monoclinic CrS by r²SCAN → cohesive energy 4.09 eV per atom [experimental value: CrS (phase not stated): cohesive energy = 824 kJ/mol (heats of formation)]